First-principles data

Formula  Case  Functional  Remark  Calculated band gap (counting any defect levels) [eV]
nonpolar orthorhombic Pbcn polymorph of HfO2 at cation fractions of 6.25% Al and 3.12% W  zero stress, one Hf29Al2WO64 special quasirandom structure (SQS)  r2SCAN+rVV10  not checked against measurements  3.27